Calculated properties

Calculations on K3Na(SO4)2 (P-3m1) with r2SCAN+rVV10 (remark: without LO-TO splitting) yield a highest phonon wavenumber at q = 0 (without LO–TO splitting) of 1211 cm-1.

With DFT (r2SCAN), we obtain for hexagonal SnNaP (#186) (remark: without LO-TO splitting) a highest phonon wavenumber at q = 0 (without LO–TO splitting) of 325 cm-1.

With DFT (r2SCAN), we obtain for triclinic Zr3Lu2O9 (#1) (remark: without LO-TO splitting) a highest phonon wavenumber at q = 0 (without LO–TO splitting) of 765 cm-1.

With DFT (r2SCAN), we obtain for Sn3SeS2 (P3) (remark: without LO-TO splitting) a highest phonon wavenumber at q = 0 (without LO–TO splitting) of 284 cm-1.